Calculated properties

Q: What does rev-vdW-DF2 give for the band of the Si-O stretch of OH bonded to Si (mixed with the motion of the slab's own bonds; the higher in wavenumber of 2 such; one mode per cell) at the reacting site before the step O-MoCl4* + H2O → O-MoCl3(OH)* + HCl (earlier: MoCl5 binds at O-H and loses Cl as HCl) on α-cristobalite SiO2(101) with 4.9 single silanols per nm² (1.6 nm² cell) (remark: such values missed their lab check in r2SCAN+rVV10)?
A: The harmonic wavenumber is 941 cm-1.

Task: estimate the RPBE at r2SCAN's lattice result for F on O's site next to Si on La's site in hexagonal La2O3 (P-3m1) (charge +2, at a 6-fold site of O, Cs symmetry, local vibrational mode: the 2nd highest of 4) (remark: its lab check passed, but had no case like this).
Answer: harmonic wavenumber (70-site cell, one k-point) 830 cm-1